LaRhGe (Pnma, #62) / r²SCAN / calculated density 8.52 g/cm^3 / decomposition energy (negative if stable) 31 meV per atom / atomization energy per atom 5.37 eV/atom / total DOS at the Fermi energy 0.31 per eV per atom
CsSr2Nb3O10 (P4/mmm) / r²SCAN / calculated density 5.17 g/cm^3 / decomposition energy (negative if stable) -13 meV per atom / atomization energy per atom 6.32 eV/atom
CsBaAu$_{4}$ (P6/mmm, #191) / r²SCAN / calculated density 9.46 g/cm^3 / decomposition energy (negative if stable) 1 meV per atom / atomization energy per atom 3.30 eV/atom / total DOS at the Fermi energy 0.25 per eV per atom
ThUGaAl3 (R3m) / PBE / calculated density 8.40 g/cm^3 / decomposition energy (negative if stable) 115 meV per atom / atomization energy per atom 4.50 eV/atom / total DOS at the Fermi energy 1.72 per eV per atom
TlBiO$_{2}$ (P2$_{1}$/m, #11) / r2SCAN+rVV10 / calculated density 8.75 g/cm^3 / decomposition energy (negative if stable) 43 meV per atom / atomization energy per atom 3.72 eV/atom
niobium(V) oxynitride (P4/nmm, #129) / r2SCAN+D4 / calculated density 5.76 g/cm^3
PdAl$_{3}$ (Pnma, #62) / r²SCAN / calculated density 4.80 g/cm^3 / decomposition energy (negative if stable) 25 meV per atom / atomization energy per atom 4.20 eV/atom / total DOS at the Fermi energy 0.24 per eV per atom [expt.: PdAl3 (phase not stated): density 4.583 g/cm³ (X-ray)]
BaAlSi (P-6m2) / PBE / calculated density 3.83 g/cm^3 / decomposition energy (negative if stable) -29 meV per atom / atomization energy per atom 3.69 eV/atom / total DOS at the Fermi energy 0.53 per eV per atom
lanthanum cobalt oxide (P2$_{1}$/m, #11) / r2SCAN+U / calculated density 6.38 g/cm^3 / decomposition energy (negative if stable) 43 meV per atom [expt.: LaCoO3 (perovskite, R-3c): density 7.3 g/cm³ (from unit-cell volume)]
Ca$_{2}$AsCl (R$\bar{3}$m, #166) / r2SCAN+rVV10 / calculated density 3.03 g/cm^3 / decomposition energy (negative if stable) 24 meV per atom / atomization energy per atom 4.15 eV/atom
BaSc$_{2}$Rh$_{4}$ (P4/mmm, #123) / r²SCAN / calculated density 7.33 g/cm^3 / atomization energy per atom 4.98 eV/atom / total DOS at the Fermi energy 0.485 per eV per atom
Nb5AlSn3 (P63/mcm) / r²SCAN / calculated density 8.38 g/cm^3 / decomposition energy (negative if stable) 26 meV per atom / atomization energy per atom 5.29 eV/atom / total DOS at the Fermi energy 0.35 per eV per atom
Ba$_{5}$NiCuAg$_{3}$ (Cmc2$_{1}$, #36) / r²SCAN / calculated density 5.47 g/cm^3 / atomization energy per atom 2.85 eV/atom / total DOS at the Fermi energy 0.72 per eV per atom
B2CeRu (Pnma, no. 62) / PBE / calculated density 8.47 g/cm^3 / decomposition energy (negative if stable) -37 meV per atom / atomization energy per atom 6.48 eV/atom / total DOS at the Fermi energy 0.25 per eV per atom
Ag$_{3}$Mg$_{2}$TaO$_{6}$ (C2/m, #12) / r²SCAN / calculated density 6.99 g/cm^3 / decomposition energy (negative if stable) -27 meV per atom / atomization energy per atom 5.10 eV/atom
AuBO$_{3}$ (P6$_{3}$/mmc, #194) / r2SCAN+rVV10 / calculated density 7.82 g/cm^3 / decomposition energy (negative if stable) 13 meV per atom / atomization energy per atom 5.10 eV/atom